Simulation summary

Li$_6$PdBr$_8$ (space group Fm-3m, no. 225) was studied in r2SCAN meta-GGA, where its calculated band gap equals 0.9 eV. Within r2SCAN meta-GGA, NaIrGe$_4$ (space group I4/mcm, no. 140) is found to have a compression modulus of 45 GPa. SbSeI (space group Pnma) was studied in optB86b-vdW, where its mass per unit volume equals 5.72 g/cm^3 and its E$_{compound}$ − E$_{competing}$ phases equals -38 meV atom⁻¹. In experiments on it, the density is 5.8 g/cm³ (single crystal). potassium tetrafluorogallate (space group I-42m, no. 121) was studied in TASK, where its calculated offset of the lowest direct gap above the band gap from the TASK meta-GGA equals 0.08 eV. Within r2SCAN meta-GGA, manganese ditelluride (space group P-3m1, no. 164) is found to have a mass per unit volume of 6.29 g/cm^3, a cohesive energy per atom of 2.99 eV/atom and a density of states at the Fermi level of 0.41 per eV per atom. In experiments on MnTe2 (Pa-3), the density is 6.15 g/cm³ (from lattice constant). Rb$_2$Sr$_2$PbTe (space group P4mm, no. 99) was studied in r2SCAN meta-GGA, where its formation energy equals -0.9 eV/atom. Y5Si3Te12 (space group P2/m) was studied in r2SCAN+rVV10, where its mass per unit volume equals 5.07 g/cm^3, its E$_{compound}$ − E$_{competing}$ phases equals 6 meV atom⁻¹ and its cohesive energy per atom equals 4.40 eV/atom. Within DFT (PBE), potassium metaborate (space group I-42d, no. 122) is found to have a mass per unit volume of 3.31 g/cm^3, an E$_{compound}$ − E$_{competing}$ phases of 277 meV atom⁻¹ and a cohesive energy per atom of 5.36 eV/atom. In the lab, KBO2 (R-3c) shows a density of 2.3 g/cm³ (298 K). Li4SnS4 (space group C2/c) was studied in r2SCAN meta-GGA, where its mass per unit volume equals 2.64 g/cm^3 and its cohesive energy per atom equals 3.52 eV/atom. Measurements on Li4SnS4 (orthorhombic, Pnma) find a density of 2.6 g/cm³ (100 K, X-ray density). Within r2SCAN meta-GGA, Sm$_3$AgSiS$_7$ (space group P6$_3$, no. 173) is found to have a formation energy of -1.8 eV/atom. Within r2SCAN+rVV10, HfPS2 (space group P-3m1) is found to have a volume per atom of 22 Å³/atom. rhombohedral lanthanum oxide fluoride (space group R-3m, no. 166) was studied in r2SCAN meta-GGA, where its mass per unit volume equals 6.04 g/cm^3 and its cohesive energy per atom equals 6.71 eV/atom. Experimentally, LaOF (CaF2 type, Fm-3m) has a density of 6 g/cm³ (X-ray density from lattice constants, X-ray diffraction).